Simulation summary

* gas-phase reaction GeF2(OH)2 → GeF2(OH) + OH: PBE0-D3(BJ) reactant Ge-O distance to the leaving group 1.727 Å, Σ(Wiberg-Mayer bond orders) to the leaving ligand 0.86, reciprocal of the compliance constant of the bond that breaks 470 N/m, atoms-in-molecules (AIM) charge on the leaving ligand in the reactant -0.59 e, electronic dissociation energy to unrelaxed fragments 440 kJ/mol
* gas-phase reaction GeF4(OH2) → GeF4 + H2O: PBE0-D3(BJ) reactant Ge-O distance to the leaving group 2.259 Å, Σ(Wiberg-Mayer bond orders) to the leaving ligand 0.23, reciprocal of the compliance constant of the bond that breaks 27 N/m, atoms-in-molecules (AIM) charge on the leaving ligand in the reactant 0.08 e, electronic dissociation energy to unrelaxed fragments 69 kJ/mol